La$_{6}$FeAl$_{2}$ in P-62m, #189 / r²SCAN / plasma energy: 1.50 eV / v$_{F}$,rms: 2.00 ×10⁵ m/s / figure of merit ρ$_{0λ}$: 47.9 ×10⁻¹⁶ Ω m² / minimum plasma frequency: 1.24 eV / maximum plasma frequency: 1.93 eV / electrical resistivity times electron mean free path (ρ·λ) for transport along the best axis: 33.2 ×10⁻¹⁶ Ω m²
Ca$_{5}$Zn$_{2}$Bi$_{5}$ in C2/m, #12 / r²SCAN+rVV10 / plasma energy: 2.30 eV / v$_{F}$,rms: 4.02 ×10⁵ m/s / figure of merit ρ$_{0λ}$: 41.6 ×10⁻¹⁶ Ω m² / minimum plasma frequency: 1.52 eV / maximum plasma frequency: 2.83 eV / electrical resistivity times electron mean free path (ρ·λ) for transport along the best axis: 29.0 ×10⁻¹⁶ Ω m²